Calculated properties

| Formula | Space group | Method | Volume [Å³ per atom] |
|---|---|---|---|
| In2NP | P3m1 | MACE-MPA-0 (machine-learned potential) | 20.6 |